DFT results

| compound | symmetry | theory | net spin moment [μB per atom] |
|---|---|---|---|
| Li7Sn2 | No. 65 | r2SCAN | 0.00 |
| β-disodium disulfide | - | r2SCAN+rVV10 | 0.00 |
| Li6MgTiN4 | No. 215 | r2SCAN | 0.00 |
| LiSrNi2N2 | Amm2 | r2SCAN+rVV10 | 0.00 |
| cesium metatantalate | No. 51 | r2SCAN | 0.00 |
| RaTa2N4 | No. 139 | r2SCAN | 0.00 |
| Li2AuBi2 | No. 141 | r2SCAN+rVV10 | 0.00 |
| AgAuTe | No. 63 | r2SCAN+D4 | 0.00 |
| Hg3W7As2S12 | No. 174 | HSE06 | 0.00 |
| Tl3InMo2O8 | C2 | r2SCAN+rVV10 | 0.00 |
| Hg3AsSe4Br | P63mc | HSE06+D3 | 0.00 |
| Rb2IrInH6 | No. 225 | r2SCAN+rVV10 | 0.00 |
| CsCuZnS2 | No. 119 | r2SCAN+rVV10 | 0.00 |
| SrYPd4Ga2 | No. 187 | PBEsol | 0.00 |
| mercury diiodate | No. 143 | r2SCAN+rVV10 | 0.00 |
| K2ZnOS | No. 69 | r2SCAN | 0.00 |
| hexagonal close-packed molybdenum | - | r2SCAN | 0.00 |
| Sr2PtZnGe2 | No. 187 | PBEsol | 0.00 |
| Si2O(PO4)2 | No. 2 | r2SCAN | 0.00 |
| PbIn2S4 | No. 62 | r2SCAN+rVV10 | 0.00 |
| magnesite (magnesium carbonate) | - | r2SCAN | 0.00 |
| Li3PS4 | Pna21 | r2SCAN | 0.00 |
| TlHF2 | No. 140 | r2SCAN | 0.00 |
| NaVN2 | No. 166 | r2SCAN+rVV10 | 0.00 |